Within ωB97M-V/SMD//B3LYP-D4, the second intermediate in the aqueous cleavage of the Ge-O bond of Ge(OH)3-OSiH3 (a cluster model of SiGe's oxide) by acid hydrolysis with H3O⁺ (4 further explicit waters, etchant at 1 mol/L, associative path; at this point: adduct) is found to have a Ge(central)–O(leaving) Wiberg index of 0.44, a q_IAO(central Ge) of 1.76 e and an IAO charge on the leaving O of -0.84 e.